Calculated properties

| Crystal | Case | Functional | Remark | Result |
|---|---|---|---|---|
| otherwise chlorine-covered silicon (001)-(2×1) surface | reaction SiHCl3(g) → SiHCl2* + Cl* (dissociative adsorption) at the two atoms of one dimer (bare Si and bare Si), surface supercell of 2.36 nm² | transition-state theory on r²SCAN+rVV10 | this method missed its lab check on barriers | common logarithm of the rate constant in s⁻¹ for the adsorbed reactant to cross the barrier at 800 °C 10.7; common logarithm of the rate constant in s⁻¹ for the adsorbed reactant to cross the barrier at 1000 °C 10.9 |
| α-cristobalite SiO2(101) with 4.9 single silanols per nm² | reaction O-SiMe3* + H2O → O-H* + SiMe3(OH) (inhibitor's displacement; following O-H* + SiMe3(NMe2) → O-SiMe3* + HNMe2; the grafted Si is bonded to one O of the surface), 1.63 nm² cell | transition-state theory on r²SCAN+rVV10 | not checked against measurements | common logarithm of the rate constant in s⁻¹ for the adsorbed reactant to cross the barrier at 300 °C -2.6; common logarithm of the rate constant in s⁻¹ for the adsorbed reactant to cross the barrier at 400 °C -0.5 |